First-principles data

We ran r2SCAN meta-GGA on tetragonal CoPdSb (space group P4/nmm) and found that its L* value is 78, its CIE a* is 2, its CIELAB yellow-blue coordinate b* is 11 and its CIELAB chroma C* is 11.

We ran r2SCAN meta-GGA on Ca3Pd3Ge2 (space group Pnma) and found that its elastic tensor component C11 is 98.5 GPa, its elastic tensor component C12 is 52.1 GPa, its elastic tensor component C13 is 47.6 GPa, its elastic tensor component C22 is 117 GPa, its elastic tensor component C23 is 53.7 GPa and its elastic tensor component C33 is 84.6 GPa.

When Mg5CrS6 (space group C2/m) is calculated with r²SCAN with spin–orbit coupling, the Cr orbital magnetic moment (spin quantization axis along [1 0 0.98]) is -0.025 μB and the μ_orb of Cr (spins ∥ b) is -0.025 μB.

We ran r2SCAN meta-GGA on Mg5Au3Zn (space group P63/mcm) and found that its average net Bader charge per Mg atom is 1.57 e, its average net Bader charge per Au atom is -2.49 e and its average net Bader charge per Zn atom is -0.36 e.

We ran r2SCAN meta-GGA on Ca2Pd6Sn (space group C2/m) and found that its avg. Bader vol. (Ca) is 13.5 Å3, its avg. Bader vol. (Pd) is 20.9 Å3 and its avg. Bader vol. (Sn) is 19.3 Å3.

We ran r²SCAN+rVV10 on tetragonal Cs2TaBr5Cl (space group I4mm) and found that its cesium 5p occupation number per atom is 6.0, its centre of gravity of the occupied Cs 5p states with respect to the top of the valence band is -8.65 eV, its tantalum 5d occupation number per atom is 3.5, its bromine 4p occupation number per atom is 5.5, its centre of gravity of the occupied Br 4p states with respect to the top of the valence band is -3.57 eV and its chlorine 3p occupation number per atom is 5.4.

When orthorhombic Cs2RbInBi2 (space group Ibam) is calculated with r²SCAN+rVV10, the calculated minimum direct band gap with spin-orbit coupling is 0.25 eV.

We ran HSE06 hybrid DFT on cubic LiCu3MnS4 (space group P-43m) and found that its calculated Eg (one spin channel) is 3.38 eV.

When triclinic C10H10N4 (space group P-1) is calculated with HSE06 hybrid DFT, the calculated band gap Eg is 3.41 eV.

When SnIrSe (space group P21/c) is calculated with r2SCAN meta-GGA, the electron effective mass is 2.10 mₑ.

When monoclinic Ca2SbSe (space group C2/m) is calculated with r²SCAN+rVV10, the Ca 3d contribution to N(EF) in states per eV per Ca atom is 0.12, the Sb 5s contribution to N(EF) in states per eV per Sb atom is 0.006, the Sb 5p contribution to N(EF) in states per eV per Sb atom is 0.87 and the Se 4p contribution to N(EF) in states per eV per Se atom is 0.009.

When monoclinic C5H9NO (space group P21/c) is calculated with r²SCAN+rVV10, the energy separation between the two highest valence bands is 0.00 eV.